## Au3AsTe4 (Pmn21)
r²SCAN+rVV10 results
magnetic moment per atom: 0.0 μ_B/atom

## monoclinic Sr2MgTeO6 (C2/m, monoclinic)
r2SCAN results
magnetic moment per atom: 0.0 μ_B/atom